Relaxed structures from a DFT study of one impact of a neutral 25 eV Cl atom on fluorinated monoclinic HfO2(-111), with 18.3 F per nm²; incident along the normal, on a line that passes 1.14 Å from F 1.0 Å above the top and 1.30 Å from Hf 0.5 Å below the top

They can include metastable forms, forms that only their symmetry keeps from distorting, and reference structures, such as a clean host or a free molecule. Many lattices were held, and may come from another functional. Learned potentials proposed many of the starting structures, and made any amorphous part.

A slab after an impact (48 F, 36 Hf and 48 O atoms), relaxed in r2SCAN with the first 45 atoms held:
132
Lattice="11.8704 0 0 -4.9449 11.0328 0 0 0 24.8" pbc="T T F"
F 9.338 1.95 2.002
F 3.736 5.632 2
F -1.868 9.308 2
F 6.496 1.331 2.55
F 0.893 5.012 2.549
F 7.156 8.689 2.55
F 2.478 2.905 2.79
F 8.741 6.584 2.793
F 3.136 10.257 2.793
F -0.059 2.375 2.91
F 6.208 6.051 2.912
F 0.603 9.726 2.913
F 7.902 3.656 3.112
F 2.297 7.333 3.113
F -3.308 11.009 3.113
F 10.588 0.273 3.436
F 4.982 3.952 3.436
F -0.624 7.63 3.437
O 4.238 0.622 3.831
Hf 9.644 2.478 3.787
O -1.368 4.301 3.831
Hf 4.039 6.155 3.787
O 4.898 7.978 3.832
Hf -1.566 9.832 3.787
Hf 6.326 0.195 4.047
Hf 0.721 3.875 4.045
Hf 6.986 7.552 4.046
Hf 3.796 2.488 4.232
Hf -1.809 6.166 4.234
Hf 4.457 9.844 4.234
F 8.348 0.873 4.5
F 2.743 4.551 4.499
F -2.862 8.229 4.502
Hf 0.484 0.349 4.714
Hf 6.749 4.027 4.713
Hf 1.144 7.705 4.713
F 1.806 2.053 4.871
O 5.873 2.157 4.941
F 8.072 5.729 4.874
O 0.267 5.835 4.941
F 2.467 9.407 4.875
O 6.533 9.512 4.942
O -0.677 2.062 5.205
O 5.588 5.74 5.205
O -0.017 9.419 5.206
O 8.496 3.233 5.458
O 2.888 6.901 5.462
O -2.713 10.582 5.458
O 3.809 2.909 6.178
O -1.796 6.581 6.173
O 4.466 10.263 6.181
O 6.599 0.211 6.497
O 0.995 3.869 6.479
O 7.256 7.565 6.486
O 0.213 0.248 6.827
O 6.472 3.925 6.827
O 0.863 7.604 6.825
Hf 5.499 1.978 7.103
Hf -0.093 5.643 7.086
Hf 6.14 9.34 7.117
O 4.2 0.423 7.285
Hf -0.301 2.309 7.3
O -1.396 4.097 7.285
Hf 5.968 5.998 7.31
O 4.858 7.777 7.285
Hf 0.365 9.672 7.307
O 9.616 1.687 7.501
Hf 8.526 3.475 7.52
O 4.029 5.354 7.538
Hf 2.918 7.139 7.527
O -1.591 9.03 7.523
Hf -2.679 10.822 7.511
Hf 8.36 0.124 7.745
Hf 2.742 3.799 7.733
Hf -2.867 7.465 7.705
O 1.763 1.844 8.007
O 8.011 5.533 7.996
O 2.416 9.202 7.992
O 1.634 5.567 8.333
O 7.24 1.91 8.374
O -3.978 9.255 8.369
O -1.166 6.522 8.638
O 4.421 2.852 8.662
O 5.11 10.237 8.675
O -0.295 2.502 9.357
O 6.013 6.294 9.376
O 0.373 9.924 9.359
O 8.888 3.743 9.615
O 3.269 7.38 9.635
O -2.362 11.026 9.642
O 2.345 3.613 9.889
O -3.214 7.279 9.858
O 3 10.97 9.876
F 6.39 3.751 9.993
F 0.82 7.395 9.973
Hf 1.445 1.756 10.096
Hf 7.726 5.442 10.117
Hf 2.113 9.115 10.083
F 0.141 0.007 10.228
F 5.469 1.227 10.397
F -0.101 4.866 10.371
F 6.148 8.671 10.474
Hf 4.399 3.281 10.621
Hf -1.152 6.931 10.577
Hf -3.586 9.253 10.641
Hf 7.514 1.938 10.722
Hf 5.023 10.651 10.697
Hf 1.934 5.589 10.798
O 9.567 1.535 10.922
O 4.021 5.173 10.96
O -1.545 8.81 10.957
Hf -1.442 3.328 11.099
Hf 4.842 7.015 11.104
Hf -0.761 10.671 11.13
F 3.214 1.784 11.408
F -2.351 5.495 11.415
F 3.825 9.132 11.406
F 0.349 2.251 11.713
F 6.608 5.855 11.731
F 0.993 9.514 11.714
F 8.246 3.447 11.895
F 0.16 6.521 12.028
F 2.713 7.041 11.97
F -2.862 10.665 11.961
F 5.66 2.929 12.093
F 7.353 0.818 12.239
F 7.958 8.244 12.215
F 1.815 4.473 12.32
F 5.91 10.492 12.384
F 4.491 0.11 12.927
F -1.227 3.739 12.928
F 5.108 7.443 12.919
